{"formula": "ZnO with 8.33% cation-site Ca doping in the layered-hexagonal (h-BN-type) phase, layers held planar", "case": "+2% biaxial strain relative to the wurtzite phase's (0001) plane, one Zn44Ca4O48 SQS cell", "xc": "r2SCAN+rVV10", "remark": "not checked against measurements", "lattice constant a [Å]": 3.337, "lattice constant c [Å]": 4.697}
{"formula": "reaction Ir(hfac)(CO)2* → Ir(CO)2* + hfac* on Ir(111) precovered with 5.6 NH per nm²", "case": "1.61 nm² cell, hfac: hexafluoroacetylacetonate", "xc": "harmonic transition-state theory on r2SCAN+rVV10//rev-vdW-DF2", "remark": "the same calculation in rev-vdW-DF2 missed its lab check on clean surfaces' barriers; the layer has a lower arrangement that the search missed; the barrier may be too high, as the path starts above the reactants' lowest state; counts from the reactant's rearranged layer; the top may be too high, as its layer is in a higher form than the reactant's; the search may have missed a lower arrangement of the layer; may be too fast, as any rise to the separated fragments isn't counted", "log10 of the reaction probability per collision from the gas (300 °C, if the layer doesn't block it)": 0.0}
{"formula": "low-density amorphous InGaZnO4 (mass density 5.53 g/cm³) containing an Cl_i defect", "case": "site-averaged", "xc": "HISS + transition-state theory with r2SCAN prefactors", "remark": "a learned potential made the glass; not checked against measurements; a lower hop is often missed; one hop doesn't show how mobile it is", "log10 of the lowest-barrier hop's rate per second (charge -1, Cl moves to another place, at 100 °C)": -1.2, "log10 of the lowest-barrier hop's rate per second (charge -1, Cl moves to another place, at 250 °C)": 3.0, "log10 of the lowest-barrier hop's rate per second (charge -1, Cl moves to another place, at 400 °C)": 5.3}
{"formula": "GaN", "case": "molybdenum at an interstitial site, charge state +2, S = 1, approximately Cs symmetry", "xc": "r2SCAN on HSE06 geometries", "net spin on all the Ga atoms [electrons]": 0.11, "net spin on all the Mo atoms [electrons]": 1.44, "net spin on all the N atoms [electrons]": 0.44}
{"formula": "(101) face of alpha-cristobalite SiO2 carrying 4.9 hydroxyls per square nanometre as single silanols", "case": "N atom (bonded to 2 C and Al; accepting an H bond from O; one of 3 alike) of intact adsorbed Al(NEt2)3, θ = 0.61 nm⁻²", "xc": "r2SCAN ΔSCF on r2SCAN+rVV10 geometries", "remark": "its lab check passed, but had no case like this; at best metastable, as a reacted form is lower", "core-level N 1s binding energy (from the vacuum level of the adsorbate-free surface, calibrated to one measured line) [eV]": 403.04}
{"formula": "2H-MoS2 (P63/mmc) with N on 1.56% of the S sites (5.8×10²⁰ cm⁻³)", "case": "bulk layered crystal, periodic array of neutral dopants, at the undoped r2SCAN+rVV10 lattice, no spin-orbit coupling", "xc": "LAK on r2SCAN+rVV10 geometries", "remark": "not checked against measurements; the mass is rough, as the band is strongly mixed", "band velocity relative to the undoped band's (corrected for the array's band folding, at the Fermi surface)": 0.83}
{"formula": "reaction Ni(acac)* → Ni(CH3C(O)CHC(CH2)O)* + H* on Al-terminated NiAl(100)", "case": "acac: acetylacetonate", "xc": "rev-vdW-DF2", "remark": "this method puts whole depositions too far uphill", "reaction energy (each species adsorbed separately) [eV]": -0.88}
{"formula": "cleavage of Si3H8* into SiH3SiH2SiH2* + H* on a TaSi2(10-12) slab terminated by Si and pre-covered by 7.9 CH3 per nm²", "case": "supercell area of 1.53 nm²", "xc": "r2SCAN+rVV10//rev-vdW-DF2", "remark": "not checked against measurements; the surface itself rearranges; the layer rearranges into a lower form than its reference; an adsorbed state may be short-lived; it may split as it lands; the layer rearranges into a higher form than its reference, and a lower one may exist; the layer has a lower arrangement that the search missed", "reaction energy (each species adsorbed separately) [eV]": -0.62}
{"formula": "Cr at the Σ11 (113)[1-10] symmetric tilt grain boundary in bcc Mo", "case": "substituting for Mo 1.5 Å from the boundary plane, one solute atom per 0.99 nm²", "xc": "r²SCAN", "remark": "this method missed its lab check", "segregation energy from a substitutional site in bulk Mo (negative if bound) [eV]": -0.36}
{"formula": "fluorinated MgO(111) with 13.1 bridging fluorine atoms per nm², after uptake of 6.6 HF per nm²", "case": "0.92 nm² supercell", "xc": "r2SCAN+rVV10", "remark": "a rebuilt layer, which a real surface needn't reach; from a provisional projection", "mean ICOHP of the intact back bonds to Mg before the modification (surface O bonded to 1 H of the added atoms) [eV]": -1.36, "mean ICOHP of the intact back bonds to Mg after the modification (surface O bonded to 1 H of the added atoms) [eV]": -1.21}
{"formula": "boron in-diffusion at the ferromagnetic nickel(111) surface", "case": "boron at 2.1 atoms per nm², moving from its lowest energy minimum at depths up to 2.15 Å to its lowest at depths of 2.15 to 4.3 Å", "xc": "rev-vdW-DF2 + harmonic transition-state theory", "remark": "not checked against measurements", "log10 of the rate constant in s⁻¹ (200 °C)": -5.2, "log10 of the rate constant in s⁻¹ (300 °C)": -2.0, "log10 of the rate constant in s⁻¹ (400 °C)": 0.3}
{"formula": "non-crystalline In–Ga–Zn oxide with [In]:[Ga]:[Zn] = 1:4:1", "case": "O atom (bonded to 2 Ga and 1 Zn; to 3 Ga without the defect; 2.97 Å from the defect) at interstitial H (charge -1; as a hydroxyl; nearest metals Ga at 2.5 Å, Ga at 2.5 Å, Ga at 2.7 Å, Ga at 2.9 Å and Zn at 2.9 Å)", "xc": "LAK on r2SCAN geometries", "remark": "such values missed their lab check; a learned potential made the glass; metals trap two of the electrons, and in HSE06 such forms are almost never as stable as charge +1; includes a lasting rearrangement of the glass", "quadrupole coupling C_Q of ¹⁷O [MHz]": 6.56}